First-principles data

With PET-OMat-S (machine-learned potential), we obtain for As substituting for Te in PbCdSeTe in R3m (under +3% of biaxial strain in the (0001) plane (on the ordered crystal's own axes), 1 in 7) a substitution energy of 1.15 eV.
Calculations on the point defect Cd_Al (site 1 of 2) in defect chalcopyrite Al2Se4Zn (1 out of 10) with SevenNet-l3i5 (machine-learned potential) yield a substitution energy of 1.45 eV.
Calculations on the point defect Zn_In in CuAu-I ordered In0.5Ga0.5As in P-4m2 (1 out of 8) with PBE yield a substitution energy of 0.35 eV.
Calculations on the point defect O_N in trigonal NNb in P-3m1 (1 out of 18) with PBEsol yield a substitution energy of -1.45 eV.
Calculations on the point defect Cd_Ga in monoclinic Al2GaN4Sc in Pm (1 out of 4) with PBEsol yield a substitution energy of 3.85 eV.
With PBEsol, we obtain for Al substituting for Ge (site 1 of 2) in Ge2STe in Cm (1 in 18) a substitution energy of -0.42 eV.
Calculations on the point defect Si_P (next to 3 Al and 1 In) in trigonal AlAsIn2P2 in P3m1 (1 out of 8) with PET-OMat-S (machine-learned potential) yield a substitution energy of 1.58 eV.
Calculations on the point defect La_Y in C15 Al2Y (1 out of 8) with PBE yield a substitution energy of 0.31 eV.
Calculations on the point defect S_Se (next to 1 Hf and 2 Ta) in a sheet of HfPtSe6Ta (1 out of 18) with LDA yield a substitution energy of -0.58 eV.
Calculations on Ni substituting for Rh in Rh2O3 in R-3c (1 in 16) with PBEsol yield a substitution energy of -0.30 eV.
With LDA, we obtain for the point defect Te_P (next to 4 In) in trigonal AlIn2P3 in P3m1 (1 out of 12) (remark: doubtful: it includes the strain energy of another functional's geometry) a substitution energy of 1.08 eV.
With PET-OMat-S (machine-learned potential), we obtain for the point defect Ga_Al in cubic AlSb (1 out of 16) a substitution energy of 0.03 eV.
With PET-MAD-S 1.6 (machine-learned potential), we obtain for the point defect Hf_Ta in AlB2-type B2Ta in P6/mmm (+0.75% biaxial strain in the (0001) plane, 1/8 doping) a substitution energy of -1.37 eV.
Calculations on the point defect Pt_Ir in A15 IrTi3 (1 out of 8) with PBEsol (remark: doubtful: it includes the strain energy of another functional's geometry) yield a substitution energy of -0.35 eV.
Calculations on Nb substituting for Ti in TiSiO4 in C2 (1 in 6) with PBEsol yield a substitution energy of 2.73 eV.
Calculations on P substituting for Ge in GeSi3 in Fmm2 (1 in 8) with MACE-MPA-0 (machine-learned potential) yield a substitution energy of -0.17 eV.